First-principles data

Crystal, Case, Method, Remark, Result
dissociation Ni(CH2CHCH2)2* → Ni(CH2CHCH2)(CH2CCH2)* + H* on the Ni-terminated δ-Ni2Si(100) surface (axis setting b < a < c) precovered with 22.9 Ni atoms per nm², simulation cell of 1.05 nm² in the surface plane, harmonic transition-state theory on RPBE//rev-vdW-DF2, "the program warned about an electronic state; only an estimate, as no saddle converged; may be too fast, as any rise to the separated fragments isn't counted", log10 of the reaction probability per collision from the gas (300 °C) 0.0
conversion of one adsorbed N2H4 to 2 adsorbed NH2 species on the iridium (211) surface precovered by CH2CHCH2 at an areal density of 1.8 per nm², simulation cell of 1.09 nm² in the surface plane, harmonic transition-state theory on optB88-vdW//rev-vdW-DF2, the same calculation in rev-vdW-DF2 missed its lab check on clean surfaces' barriers; any barrier to entering the layer is left out, "log10 of the reaction probability per collision from the gas (300 °C, if the layer doesn't block it) 0.0"
the reaction Si2H6* → SiH3SiH2* + H* on Si-terminated tetragonal MoSi2(112) precovered with 16.9 F per nm², 1.24 nm² cell, harmonic transition-state theory on optB88-vdW//rev-vdW-DF2, "the same calculation in rev-vdW-DF2 missed its lab check on clean surfaces' barriers; the layer has a lower arrangement that the search missed; the surface itself rearranges; the layer rearranges into a higher form than its reference, and a lower one may exist; may include a further rebuilding of the surface", "log10 of the reaction probability per collision from the gas (300 °C, if the layer doesn't block it) -11.3"
reaction Ru(Me-amd)2(CO)2* → Ru(CH3NC(CH3)NCH2)(Me-amd)(CO)2* + H* on Ru(10-15) precovered with 5.9 CO per nm², "1.69 nm² cell, Me-amd: N,N'-dimethylacetamidinate", harmonic transition-state theory on rev-vdW-DF2, "this method missed its lab check on clean surfaces' barriers; any barrier to entering the layer is left out; may be too fast, as any rise to the separated fragments isn't counted", "log10 of the reaction probability per collision from the gas (300 °C, if the layer doesn't block it) 0.0"
CH3CH(CH3)OH* → CH3CH(CH3)O* + H* on Mo(110) precovered with 2.9 (CH3)3CN/nm², simulation cell of 1.75 nm² in the surface plane, harmonic transition-state theory on r²SCAN+rVV10//rev-vdW-DF2, "the same calculation in rev-vdW-DF2 missed its lab check on clean surfaces' barriers; any barrier to entering the layer is left out; may be too fast, as any rise to the separated fragments isn't counted", "log10 of the reaction probability per collision from the gas (300 °C, if the layer doesn't block it) -0.3"
Si2H6* dissociation into SiH3SiH2* and H* on Si-terminated CoSi2(111) with 9.9 preadsorbed Cl atoms per nm², simulation cell of 1.12 nm² in the surface plane, harmonic transition-state theory on RPBE//rev-vdW-DF2, "the layer has a lower arrangement that the search missed; the surface itself rearranges; the layer rearranges into a higher form than its reference, and a lower one may exist; may include a further rebuilding of the surface; a lower path may have been missed", "log10 of the reaction probability per collision from the gas (300 °C, if the layer doesn't block it) -28.9"
elementary step (CH3)3CNH2* → CH3C(CH2)(CH3)NH2* + H* on the Rh(111) surface precovered by 2.5 Me-amd nm⁻², "1.57 nm² cell, Me-amd: N,N'-dimethylacetamidinate", harmonic transition-state theory on optB88-vdW//rev-vdW-DF2, "the same calculation in rev-vdW-DF2 missed its lab check on clean surfaces' barriers; any barrier to entering the layer is left out; may be too fast, as any rise to the separated fragments isn't counted", "log10 of the reaction probability per collision from the gas (300 °C, if the layer doesn't block it) -1.6"
"dissociation of adsorbed SiH3Cl into adsorbed SiH2Cl and H on Cl-covered, Si-terminated tetragonal WSi2(112) (8.0 Cl nm⁻²)", simulation cell of 1.24 nm² in the surface plane, harmonic transition-state theory on RPBE//rev-vdW-DF2, "the layer has a lower arrangement that the search missed; the surface itself rearranges; the layer rearranges into a higher form than its reference, and a lower one may exist; may include a further rebuilding of the surface", "log10 of the reaction probability per collision from the gas (300 °C, if the layer doesn't block it) -24.8"
Si3H8(ads) → SiH3SiH2(ads) + SiH3(ads) on the Si-terminated (10-12) surface of TaSi2 at a CH3 precoverage of 7.9 nm⁻², simulation cell of 1.53 nm² in the surface plane, harmonic transition-state theory on rev-vdW-DF2, "this method missed its lab check on clean surfaces' barriers; the layer has a lower arrangement that the search missed; the surface itself rearranges; counts from the reactant's rearranged layer; the top may be too high, as its layer is in a higher form than the reactant's; any barrier to entering the layer is left out; further bonds break past the saddle", "log10 of the reaction probability per collision from the gas (300 °C, if the layer doesn't block it) -12.1"
reaction Cu(hfac)(cod)* → Cu(cyclo[CH2CH2CHCHCH2CHCHCH])(hfac)* + H* on Al-terminated θ-CuAl2(001) precovered with 13.7 H per nm², "1.83 nm² cell, cod: 1,5-cyclooctadiene, hfac: hexafluoroacetylacetonate", harmonic transition-state theory on r²SCAN+rVV10//rev-vdW-DF2, "the same calculation in rev-vdW-DF2 missed its lab check on clean surfaces' barriers; the surface itself rearranges; the layer rearranges into a higher form than its reference, and a lower one may exist; may include a further rebuilding of the surface; any barrier to entering the layer is left out; may be too fast, as any rise to the separated fragments isn't counted", "log10 of the reaction probability per collision from the gas (300 °C, if the layer doesn't block it) 0.0"
formation of Al(CH3)2* and H* from AlH(CH3)2* on the Al/Ni-terminated NiAl(110) slab with Cl preadsorbed at an areal density of 7.5 nm⁻², simulation cell of 0.94 nm² in the surface plane, harmonic transition-state theory on r²SCAN+rVV10//rev-vdW-DF2, the same calculation in rev-vdW-DF2 missed its lab check on clean surfaces' barriers; the saddle has no imaginary mode on a rigid slab; the saddle is mainly another motion than the bond's breaking, "log10 of the reaction probability per collision from the gas (300 °C, if the layer doesn't block it) 0.0"
reaction Ti(N(CH3)2)2Cl2* → Ti(N(CH3)2)2Cl* + Cl* on Si-terminated C54-TiSi2(111) precovered with 8.8 Si per nm², simulation cell of 1.36 nm² in the surface plane, harmonic transition-state theory on RPBE//rev-vdW-DF2, "DFT didn't follow the whole path; may be too fast, as any rise to the separated fragments isn't counted", log10 of the reaction probability per collision from the gas (300 °C) -15.5
Cl elimination from adsorbed SiH3Cl to adsorbed SiH3 on Si-terminated PtSi(011) (lattice axes b < a < c) carrying 17.7 Pt/nm², simulation cell of 1.58 nm² in the surface plane, harmonic transition-state theory on r²SCAN+rVV10//rev-vdW-DF2, "the same calculation in rev-vdW-DF2 missed its lab check on clean surfaces' barriers; the path may rise further; only an estimate, as no saddle converged; further bonds break past the saddle", log10 of the reaction probability per collision from the gas (300 °C) 0.0